Crystal & Space group & Case & observed & Method & Remark & Result \\
\hline
Al2Mg3SiO8 & Cm, no. 8 & (010)-plane biaxial strain: -0.5% & - & DFT (r2SCAN) & - & cell length a 16.54 angstrom; b lattice parameter 3.026 angstrom; unit-cell parameter c 5.518 angstrom; crystal density 3.418 g/cm^3; average nearest-neighbour interatomic distance 1.837 angstrom; smallest first-neighbour distance of magnesium 1.874 angstrom \\
Fe3AlGe2 & P6/mmm & spins alternating (0001) planes & - & DFT (PBEsol) & - & cell length a 4.955 angstrom; unit-cell parameter c 3.928 angstrom; crystal density 6.755 g/cm^3; average nearest-neighbour interatomic distance 2.438 angstrom \\
Al2GaTe3 & C2/m, no. 12 & - & - & HSE06+D3 & - & cell length a 18.10 angstrom; b lattice parameter 4.076 angstrom; unit-cell parameter c 10.68 angstrom; crystal density 4.446 g/cm^3; average nearest-neighbour interatomic distance 2.577 angstrom; cell angle beta (conventional cell) 106.1 degrees \\
PdMoTiHf & P4mm, no. 99 & - & - & DFT (r2SCAN) & - & cell length a 3.249 angstrom; unit-cell parameter c 6.386 angstrom; crystal density 10.56 g/cm^3; average nearest-neighbour interatomic distance 2.766 angstrom; smallest first-neighbour distance of hafnium 2.826 angstrom; maximum distance from Hf to its first-shell neighbors 3.315 angstrom \\
Cr2MnO8 & P-3, no. 147 & ↑↑ spin arrangement & - & rev-vdW-DF2 & - & cell length a 5.063 angstrom; unit-cell parameter c 6.599 angstrom; crystal density 3.253 g/cm^3; average nearest-neighbour interatomic distance 1.667 angstrom \\
MnTe & P6_3/mmc, no. 194 & - & a = 4.143 Å (α, NiAs type, 293 K), density = 6.2 g/cm³ (hexagonal) & DFT (PBEsol) & - & cell length a 3.990 angstrom; crystal density 7.050 g/cm^3; average nearest-neighbour interatomic distance 2.782 angstrom; smallest first-neighbour distance of tellurium 2.782 angstrom; maximum distance from Te to its first-shell neighbors 2.782 angstrom \\
Ga4AlSb5 & Cm & +0.8% biaxial strain in the (11-20) plane & - & DFT (r2SCAN) & - & cell length a 7.590 angstrom; b lattice parameter 4.329 angstrom; unit-cell parameter c 18.04 angstrom; crystal density 5.177 g/cm^3; average nearest-neighbour interatomic distance 2.666 angstrom; smallest first-neighbour distance of gallium 2.664 angstrom \\
Fe2YO6 & P-31m, no. 162 & - & - & DFT (PBEsol) & - & cell length a 4.846 angstrom; unit-cell parameter c 4.829 angstrom; crystal density 5.014 g/cm^3; average nearest-neighbour interatomic distance 1.892 angstrom \\
SbS2 & C2/m, no. 12 & - & - & r2SCAN+D3(BJ) & - & cell length a 15.28 angstrom; b lattice parameter 3.902 angstrom; unit-cell parameter c 11.56 angstrom; crystal density 4.329 g/cm^3; average nearest-neighbour interatomic distance 2.332 angstrom; cell angle beta (conventional cell) 124.1 degrees \\
NiCo10Fe & Pmm2, no. 25 & - & - & DFT (PBEsol) & - & cell length a 2.458 angstrom; b lattice parameter 11.98 angstrom; unit-cell parameter c 4.256 angstrom; crystal density 9.324 g/cm^3; average nearest-neighbour interatomic distance 2.434 angstrom; smallest first-neighbour distance of cobalt 2.424 angstrom \\
Li2TeCl6 & P-31m & P-31m order with 67% unlike pairs & - & r2SCAN+D3(BJ) & - & cell length a 6.356 angstrom; unit-cell parameter c 5.855 angstrom; crystal density 2.871 g/cm^3; average nearest-neighbour interatomic distance 2.546 angstrom \\
L12 Pd3V & - & - & - & DFT (r2SCAN) & - & cell length a 3.877 angstrom; crystal density 10.55 g/cm^3; average nearest-neighbour interatomic distance 2.741 angstrom; smallest first-neighbour distance of vanadium 2.741 angstrom; maximum distance from V to its first-shell neighbors 2.741 angstrom \\
CH4N2O & Pnma, no. 62 & - & - & HSE06+D3 & doubtful: two programs disagree under rVV10 & cell length a 7.566 angstrom \\
Al5CoTi2 & P4/mmm, no. 123 & - & - & DFT (PBEsol) & - & cell length a 5.514 angstrom; unit-cell parameter c 3.824 angstrom; crystal density 4.136 g/cm^3; average nearest-neighbour interatomic distance 2.668 angstrom; smallest first-neighbour distance of aluminum 2.616 angstrom; maximum distance from Al to its first-shell neighbors 2.898 angstrom \\
Pd3S & Cmcm, no. 63 & uniaxially strained by -3% along [100] & unstrained Pd3S (Ama2): density = 9.58 g/cm³ (single crystal) & DFT (r2SCAN) & - & cell length a 7.138 angstrom; b lattice parameter 5.403 angstrom; unit-cell parameter c 6.529 angstrom; crystal density 9.267 g/cm^3; average nearest-neighbour interatomic distance 2.325 angstrom; smallest first-neighbour distance of sulfur 2.316 angstrom \\
PuO & R-3m, no. 166 & - & PuO (cubic, Fm-3m): density = 13.9 g/cm³ (theoretical density) & DFT (PBEsol) & - & cell length a 3.376 angstrom; unit-cell parameter c 8.558 angstrom; crystal density 15.34 g/cm^3; average nearest-neighbour interatomic distance 2.415 angstrom; smallest first-neighbour distance of oxygen 2.415 angstrom; maximum distance from O to its first-shell neighbors 2.415 angstrom \\